DFT (r2SCAN) run on carbon (C) (space group No. 227), [111] tensile test at a constant confining pressure of 8 GPa, other stresses relaxed, stress and strain measured from the hydrostatically compressed state finished: transverse strain (perpendicular to the load and to [1-10], at 1% tensile strain) = -0.1 %, transverse strain (perpendicular to the load and to [1-10], at 2.5% tensile strain) = -0.1 %, transverse strain (perpendicular to the load and to [1-10], at 5% tensile strain) = -0.2 %, transverse strain (perpendicular to the load and to [1-10], at 7.5% tensile strain) = -0.3 %, transverse strain (perpendicular to the load and to [1-10], at 10% tensile strain) = -0.4 %, transverse strain (perpendicular to the load and to [1-10], at 12.5% tensile strain) = -0.5 %
DFT (r2SCAN) run on BN (space group F-43m), in tension along [100], other stresses relaxed finished: transverse strain (along [010], at 1% tensile strain) = -0.2 %, transverse strain (along [010], at 2.5% tensile strain) = -0.4 %, transverse strain (along [010], at 5% tensile strain) = -0.7 %, transverse strain (along [010], at 7.5% tensile strain) = -0.9 %, transverse strain (along [010], at 10% tensile strain) = -1.1 %, transverse strain (along [010], at 12.5% tensile strain) = -1.2 %